Formula & System & Theory & Remark & Isotropic ⁹¹Zr HFCC [MHz] \\
\hline
baddeleyite (ZrO$_{2}$) & C$_\text{O}$–La$_\text{Zr}$ center, charge 0, spin 1/2, on the O site with 4 Zr at a mean 2.21 Å, about C1 symmetry, nucleus: Zr with 6 O at 2.02 to 2.39 Å and 1 C at 2.15 Å, 2.15 Å from the atom with the most spin & hybrid DFT (HSE06) & the isotropic part is numerically unsure by about 3 MHz; the isotropic part lacks core polarization & 9.93 \\